Crystal & System & Method & Remark & Result \\
\hline
amorphous Ga-Zn oxide (Ga:Zn = 5:1) & Ga atom (bonded to 4 O; 3.91 Å from the defect) at an O vacancy (charge +2; the missing O was bonded to 3 Ga; nearest metals Ga at 1.9 Å, Ga at 2.8 Å, Ga at 2.9 Å, Ga at 3.1 Å and Ga at 3.6 Å) & DFT (r2SCAN) & such values missed their lab check; a learned potential made the glass; includes a lasting rearrangement of the glass & quadrupole interaction constant C_Q of the ⁷¹Ga nucleus 18.6 MHz; η (EFG) 0.43 \\
amorphous Ga-Zn mixed oxide with a molar Ga-to-Zn ratio of 2:1 & Ga atom (bonded to 4 O; 3.46 Å from the defect) at an O vacancy holding one H (charge +1; as H on metal; the missing O was bonded to 2 Ga and 2 Zn; nearest metals Zn at 1.9 Å, Ga at 1.9 Å, Zn at 2.4 Å, Ga at 2.4 Å and Zn at 3.4 Å) & HSE06 on r2SCAN geometries & such values missed their lab check; a learned potential made the glass & quadrupole interaction constant C_Q of the ⁷¹Ga nucleus 14.2 MHz \\
amorphous In-Ga mixed oxide with a molar In-to-Ga ratio of 1:5 & Ga atom (bonded to 5 O; 2.75 Å from the defect) at an O vacancy (charge 0; the missing O was bonded to 3 Ga; nearest metals Ga at 1.4 Å, Ga at 1.7 Å, Ga at 2.8 Å, Ga at 3.1 Å and Ga at 3.3 Å) & LAK on r2SCAN geometries & such values missed their lab check; a learned potential made the glass; includes a lasting rearrangement of the glass & quadrupole interaction constant C_Q of the ⁷¹Ga nucleus 9.4 MHz \\
amorphous In-Ga-Zn oxide (In:Ga:Zn = 1:4:1) & Ga atom (bonded to 5 O; to 4 O without the defect; 3.27 Å from the defect) at interstitial H (charge -1; as a hydroxyl; nearest metals Ga at 2.4 Å, Ga at 2.7 Å, In at 2.8 Å, In at 3.0 Å and Ga at 3.1 Å) & HSE06 on r2SCAN geometries & such values missed their lab check; a learned potential made the glass; metals trap two of the electrons, and in HSE06 such forms are almost never as stable as charge +1; the sign means little, as η is near 1 & quadrupole interaction constant C_Q of the ⁷¹Ga nucleus -16.8 MHz \\